Calculated properties

1. zinc-blende CdTe [F-43m]: r2SCAN hole density-of-states effective mass 1.735 mₑ, separation ΔE between the top valence band and the next lower band at the hole band edge 0.00 eV, heavier-carrier mean m* 0.60 mₑ
2. K2NiF4-type Ca2GeO4: r2SCAN hole density-of-states effective mass 3.008 mₑ, separation ΔE between the top valence band and the next lower band at the hole band edge 0.25 eV
3. NaSbSe2 [#15]: r2SCAN+rVV10 hole density-of-states effective mass 0.331 mₑ, separation ΔE between the top valence band and the next lower band at the hole band edge 0.75 eV, heavier-carrier mean m* 0.29 mₑ
4. KCuZrS3 [Cmcm]: PBE hole density-of-states effective mass 1.334 mₑ, separation ΔE between the top valence band and the next lower band at the hole band edge 0.32 eV
5. Li2PbO2 [#43]: PBE hole density-of-states effective mass 3.721 mₑ, separation ΔE between the top valence band and the next lower band at the hole band edge 1.38 eV
6. LiSi6S [#166]: r2SCAN+rVV10 hole density-of-states effective mass 0.95 mₑ
7. ZrIBr [#12]: r2SCAN+rVV10 hole density-of-states effective mass 1.50 mₑ, separation ΔE between the top valence band and the next lower band at the hole band edge 0.47 eV, minimum VB1–VB2 splitting over states near the VBM 0.27 eV, contrast in directionality between electrons and holes 18.5, heavier-carrier mean m* 1.15 mₑ
8. AgNO3·H2O [#5]: r2SCAN hole density-of-states effective mass 12.80 mₑ, separation ΔE between the top valence band and the next lower band at the hole band edge 0.01 eV, minimum VB1–VB2 splitting over states near the VBM 0.00 eV, mean in-plane effective mass of holes m_h* 2.60 mₑ
9. defect chalcopyrite ZnAl2Te4: r2SCAN hole density-of-states effective mass 2.363 mₑ, separation ΔE between the top valence band and the next lower band at the hole band edge 0.00 eV, electron Fermi surface complexity factor 2.8
10. Ag3RhNb2S6 [#166]: r2SCAN hole density-of-states effective mass 2.12 mₑ, separation ΔE between the top valence band and the next lower band at the hole band edge 0.00 eV, minimum VB1–VB2 splitting over states near the VBM 0.00 eV, contrast in directionality between electrons and holes 11.9, heavier-carrier mean m* 0.64 mₑ
11. Rb3Au3Sb2 [#166]: r2SCAN hole density-of-states effective mass 2.604 mₑ, separation ΔE between the top valence band and the next lower band at the hole band edge 0.42 eV, electron Fermi surface complexity factor 1.5
12. cinnabar (HgS) [#154]: r2SCAN hole density-of-states effective mass 4.871 mₑ, separation ΔE between the top valence band and the next lower band at the hole band edge 0.10 eV